First-principles data

[DFT-r2SCAN] brownmillerite Sr2In2O5 (Ima2): density = 5.73 g cm⁻³, energy above the lowest-energy combination of other phases = 46 meV/atom, cohesive energy = 4.87 eV atom⁻¹
[HSEsol] AgSi2P3 (Cmc2_1): static dielectric constant ε0 = 12
[r2SCAN+U] CoMn2O3 (Cmc2_1): E_f = -1.7 eV atom⁻¹
[strained cells' stresses (r2SCAN+rVV10)] Ag2InGaTe4 (I-4), temperature: 900, bands: hse06, carriers: electrons, doping: 19: longitudinal modulus used as AMSET input = 67 GPa
[DFT-PBEsol] Sn7Sb2Te2 (R-3m): net magnetic moment μ = 0.0 μ_B/atom
[r2SCAN+rVV10] perovskite BaZrS3: average volume per atom = 25 A^3/atom
[r2SCAN+rVV10] Mg2Ti6Zn (I4/mmm): density = 4.19 g cm⁻³, energy above the lowest-energy combination of other phases = 38 meV/atom, cohesive energy = 3.88 eV atom⁻¹, DOS at the Fermi level = 0.84 per eV per atom
[perturbation theory (r2SCAN)] LiGa6Si (R-3m), temperature: 900, bands: hse06, carriers: electrons, doping: 19: clamped-ion permittivity ε∞ used for AMSET transport calculations = 20.4